PBEsol gives Si$_{7}$C$_{3}$Ge$_{4}$ (space group Imm2) (at 2.5 GPa) a calculated band gap E$_{g}$ of 0.00 eV. PBEsol predicts that MgCd$_{2}$PAs (space group P3m1) has a C$_{44}$ of 22.64 GPa. PBEsol gives HfSnO$_{4}$ (space group I4$_{1}$/amd) a cell volume per atom of 12.8 Å3/atom. PBE gives Hf$_{2}$ZrSiO$_{8}$ (space group Amm2) a calculated band gap E$_{g}$ of 3.60 eV.